Simulation summary

According to TASK, O vacancy with 2 added H atoms near the amorphous HfO2/amorphous SiO2 interface (in the amorphous HfO2, 0.3 Å away from interface 1) (remark: one site in one model; the passivant doesn't stay bonded at the defect; a nearby site is lower; a lower state of another sort isn't counted; an unsure charge correction; the same calculation in HSE06 missed its lab check) has a (+4/+2) charge transition level above the a-HfO2 VBM of 1.63 eV.

At the r²SCAN level, hydrogen interstitial close to the amorphous HfO2/amorphous Al2O3 interface (z = 4.6 Å into a-Al2O3 (z = 0 at interface 2), nearest bonded atoms 1 O at q = +1 and 2 Al at q = -1) (remark: one site in one model; the same calculation in HSE06 missed its lab check) shows a (+1/-1) charge transition level above the a-HfO2 VBM of 2.95 eV.